First-principles data

- FeB₂ (P6/mmm): GGA-PBEsol elastic stiffness coefficient c12 236.0 GPa, elastic stiffness coefficient c13 225.1 GPa, elastic stiffness coefficient c33 342.6 GPa, elastic stiffness coefficient c44 142.8 GPa, largest local magnetic moment (spin contribution) 0.608 μB, ν (Hill average) 0.300
- CuV2Se6 (C2/m): PBEsol+DMFT theoretical band gap E_g 0.0 eV